Simulation summary

| compound | symmetry | theory | result |
|---|---|---|---|
| Cu$_2$AuPSe$_4$ | #121 | r²SCAN | formation energy -0.12 eV atom⁻¹ |
| La$_3$Ni$_4$Sb$_4$ | #71 | r²SCAN | mean net atomic charge of La from Bader analysis 1.52 e; mean net atomic charge of Ni from Bader analysis -0.46 e; mean net atomic charge of Sb from Bader analysis -0.68 e |
| TiRh$_5$Ga$_4$ | #123 | r²SCAN | shear modulus G 84.2 GPa; Young's modulus of elasticity 223 GPa; Poisson's coefficient ν 0.32; ρ$_{calc}$ 10.1 g/cm^3; modulus of hydrostatic compression 211 GPa; A^U 0.11 |
| Y$_3$Mg$_3$Au$_2$Al | #189 | r²SCAN | real part of the dielectric function at 633 nm -9.0; ε″(633 nm) 20 |
| AgAu10Ga2 | Fmmm | r²SCAN | per-atom electron population of the occupied Ga(4p) states 2.6; Ga 4p-band center vs. E$_F$ (occupied states) -4.52 eV |
| C$_6$H$_6$ClO$_2$PSn | #2 | r2SCAN+rVV10 | energy above the convex hull 126 meV atom⁻¹; cohesive energy per atom 4.86 eV atom⁻¹; ρ$_{calc}$ 2.39 g/cm^3; formation energy per atom including spin-orbit coupling -0.489 eV atom⁻¹ |
| Ba3CeScS6 | R-3c | r2SCAN+rVV10 | net magnetization 0.00 μB per atom |
| VOF2 | P1 | r2SCAN+U shifted to the HSE06 gap | calculated absorption onset energy minus bandgap 0.02 eV; direct optical absorption onset E$_{onset}$ at 10 μm⁻¹ 2.65 eV; optical absorption coefficient for vertical transitions at a wavelength of 589 nm 0.00 per μm; photovoltaic efficiency limit of a 0.5 μm film from direct optical transitions 14.3 % |
| C$_{15}$H$_9$Br$_3$N$_2$O$_4$S | #2 | r2SCAN+rVV10 | m$_e$* at 3° from a 3.3 m₀; electron effective mass m$_e$* at 7° from c 42 m₀ |
| Zn2AlO2N | Cmc21 | GW (G0W0@r2SCAN) | calculated direct band gap 3.88 eV; renormalisation factor Z at the valence-band maximum 0.78; spectral weight of the quasiparticle peak at the CBM 0.83; bandgap calculated with spin–orbit coupling (SOC) 3.88 eV; calculated direct band gap with SOC 3.88 eV |
| Ba4PbS5 | I4 | r2SCAN+rVV10 | per-atom electron population of the occupied Ba(5p) states 6.0; occupied Ba 5p band center relative to the valence band maximum -11.72 eV; per-atom electron population of the occupied Pb(6s) states 1.9; occupied Pb 6s band center relative to the valence band maximum -6.44 eV; per-atom electron population of the occupied Pb(6p) states 1.6; per-atom electron population of the occupied S(3p) states 5.3 |
| C5H7N3OS2 | P-1 | r2SCAN+rVV10 | m$_e$* at 30° from a 1.8 m₀; m$_e$* (8° from [101]) 4.7 m₀; electron effective mass at 7° from the normal to the ac plane 8.8 m₀ |
| NbGa | #63 | r²SCAN | C$_{44}$ 52.9 GPa; C$_{55}$ 163 GPa; C$_{66}$ 61.5 GPa |
| CaLa$_2$RhO$_6$ | #14 | r²SCAN | Curie transition temperature 24 K; magnetic transition temperature from mean-field theory (MFT) 30 K; Curie–Weiss temperature 30 K; magnon energy bandwidth 28 meV; spin-wave stiffness 87 meV Å²; exchange stiffness parameter 0.26 pJ/m |
| CuZn$_2$SeO$_6$ | #15 | r2SCAN+U | NN Se–O separation 1.79 angstrom; NN Zn–O separation 1.93 angstrom; NN Cu–O separation 1.97 angstrom |
| La3NiPt2In3 | P-62m | r²SCAN | bulk elastic modulus 86 GPa |
| Co$_2$IrAl$_4$ | #166 | r²SCAN | formation energy -0.55 eV atom⁻¹ |
| Li$_4$I$_2$BrCl | #31 | r2SCAN+rVV10 | m*$_{DOS}$ (electrons) 0.41 m₀; electron effective density of states (Nc) at 300 K 6.6e+18 cm^-3; energy separation to the next conduction band 0.92 eV; hole effective mass 1.2 m₀; density of states effective mass of holes 3.1 m₀; VB effective density of states at 300 K 1.4e+20 cm^-3 |
| Nd$_3$FeGaSe$_7$ | #173 | r²SCAN | per-atom electron population of the occupied Se(4p) states 4.7; occupied Se 4p band center relative to the valence band maximum -2.85 eV |
| SrYPd2P2 | P-3m1 | r²SCAN | shear modulus G 44.5 GPa; Young's modulus of elasticity 116 GPa; Poisson's coefficient ν 0.30; ρ$_{calc}$ 6.13 g/cm^3; modulus of hydrostatic compression 94.0 GPa; A^U 0.30 |
| Ag$_2$MnTe$_3$ | #15 | r2SCAN+rVV10 | formation energy -0.18 eV atom⁻¹ |
| Lu$_2$Nb$_2$O$_7$ | #227 | HSE06 | calculated direct band gap 1.45 eV |
| CrNiPd$_{14}$ | #38 | r²SCAN | mean atomic volume 14.7 Å3/atom |
| Na$_3$Sr$_2$EuBiSb$_2$ | #38 | r2SCAN+rVV10 | m*$_{DOS}$ (electrons) 0.21 m₀; electron effective density of states (Nc) at 300 K 2.5e+18 cm^-3; gap to the next-higher conduction band in the same spin channel 0.32 eV; ΔE from CBM to opposite-spin CBM 0.25 eV; hole effective mass 10 m₀; density of states effective mass of holes 5.6 m₀ |
| BaPd$_4$SnAs$_2$ | #123 | r²SCAN | imaginary part of the dielectric constant due to interband transitions at 0.5 eV 46; imaginary part of the dielectric constant due to interband transitions at 0.75 eV 30; imaginary part of the dielectric constant due to interband transitions at 1 eV 37; imaginary part of the dielectric constant due to interband transitions at 1.25 eV 35; imaginary part of the dielectric constant due to interband transitions at 1.5 eV 17; imaginary part of the dielectric constant due to interband transitions at 2 eV 8.8 |
| Ag2ZnAl2 | C2/c | r²SCAN | volume-normalized absorption cross section of a small nanosphere in water (400–700 nm) 7.3 μm²/μm³; volume-normalized absorption cross section of a small nanosphere in water (700–1350 nm) 3.1 μm²/μm³ |
| HoPdZn | P-62m | r²SCAN | imaginary part of the dielectric constant due to interband transitions at 3 eV 10; imaginary part of the dielectric constant due to interband transitions at 5 eV 5.8 |
| Sc$_2$(CO$_3$)$_3$ | #199 | r²SCAN | NN C–O separation 1.25 angstrom; NN Sc–O separation 2.14 angstrom |
| α-Na$_2$S$_2$ | - | r²SCAN | smallest sulfur–sulfur separation d$_{min}$ 2.13 angstrom; NN Na–S separation 2.83 angstrom |
| Cd$_4$B$_6$O$_{13}$ | #217 | r²SCAN | mean atomic volume 10.3 Å3/atom |
| In$_3$Ga$_{12}$Al | #123 | r²SCAN | imaginary part of the dielectric constant due to interband transitions at 3 eV 6.0; imaginary part of the dielectric constant due to interband transitions at 5 eV 1.5 |
| Ba$_2$Ag$_4$Ga$_3$Sn | #115 | r²SCAN | formation energy -0.32 eV atom⁻¹ |